First-principles data

PET-OMat-S (machine-learned potential) gives MgCuAgSiSe4 (space group I-4, tetragonal) a B0 of 55 GPa.

DFT-PBEsol gives In4GaAsSb4 (space group R3m, rhombohedral) (at 1.5 GPa) a lowest zone-center optical phonon frequency (negative if imaginary) of 24.83 cm⁻¹.